We ran hybrid DFT (HSE06) on the Ga_Zn-W_In complex in Ga1 In1 O4 Zn1 in No. 10 (ordered cation arrangement, at the In site with 6 O nearest neighbours, mean distance 2.19 Å, net magnetization 1 μB in charge state +3 and 2 μB in charge state +2) (remark: the pair isn't bound at some charges; such values missed their lab check) and found that its E(q = +3, Req of q = +2) − E(q = +3, Req of q = +3) is 0.98 eV, its dimensionless Huang–Rhys coupling constant S for the defect relaxing in charge state +3 from its charge +2 geometry is 22, its effective mode energy in charge state +3, one-dimensional +3/+2 configuration coordinate is 40 meV, its effective mode energy in charge state +2, one-dimensional +3/+2 configuration coordinate is 39 meV and its emission FWHM at 0 K for hole capture in charge state +2 is 0.49 eV.
We ran G0W0@ωB97X-D3(BJ)//ωB97X-D3(BJ) on gaseous Ni(OMe)2 (name: dimethoxonickel) (remark: not checked against measurements) and found that its BE of occupied level 7 (levels counted from the highest, degeneracies grouped) is 10.6 eV, its BE of occupied level 8 (levels counted from the highest, degeneracies grouped) is 10.8 eV, its BE of occupied level 9 (levels counted from the highest, degeneracies grouped) is 11.0 eV, its BE of occupied level 10 (levels counted from the highest, degeneracies grouped) is 11.3 eV, its BE of occupied level 11 (levels counted from the highest, degeneracies grouped) is 12.0 eV and its BE of occupied level 12 (levels counted from the highest, degeneracies grouped) is 13.8 eV.
We ran DFT (PBEsol) on the band of the Si-C stretch of CH3 bonded to Si (one mode per cell) at the reacting site after the step Ga(CH3)3(g) → Ga(CH3)2* + CH3* (at two bonded surface atoms (bare Si and bare Si)) on otherwise H-covered Si(110) (1.3 nm² cell) (remark: the product may have lower forms) and found that its avg. bond length (stretching bonds) is 1.893 Å.
We ran LAK on r2SCAN geometries on an O atom (bonded to 1 Ga and 2 Zn; 2.89 Å from the defect) at an O vacancy (charge 0; the missing O was bonded to 2 Ga and 1 Zn; nearest metals Ga at 1.6 Å, Zn at 1.7 Å, Ga at 2.8 Å, Zn at 3.0 Å and Ga at 3.2 Å) in amorphous gallium zinc oxide with an atomic Ga:Zn ratio of 1:1 (remark: such values missed their lab check; a learned potential made the glass) and found that its ¹⁷O quadrupolar coupling constant C_Q is 4.29 MHz.